DFT-LDA predicts that Al2InGa3PAs5 in R3, #146 (remark: doubtful: it includes the strain energy of another functional's geometry) has an energy of mixing from In3Ga3PAs5 and Al3Ga3PAs5 in the R3 structure of -1.022 meV/atom.